Task: estimate the DFT (PBE) result for Ba1 O6 Sc2 Sn1 (No. 123) (in the unit cell of BaAl$_{2}$SnO$_{6}$).
Answer: calculated band gap 0.0 eV

Task: estimate the LDA+U result for Pb2TiSnO6 (P4/mmm).
Answer: calculated band gap 1.8 eV

Q: What does HSE06@PBE give for thortveitite-type indium germanate ((001) biaxial strain, ε = +1.5%)?
A: The calculated band gap is 3.6 eV.
Experimentally, unstrained In2Ge2O7 (C2/m) has a band gap of 4.43 eV.

Task: estimate the HSE06@PBE result for Ba2SrPbHf4O12 (I4/mmm) (-2.4% uniaxial strain along [100]).
Answer: calculated band gap 5.3 eV